First-principles data

PBEsol run on wurtzite BeO (P63mc) finished: unit cell dimension a = 2.696 angstrom, length of lattice vector c = 4.378 angstrom; vs lab value: a = 2.698, c = 4.379 Å (wurtzite)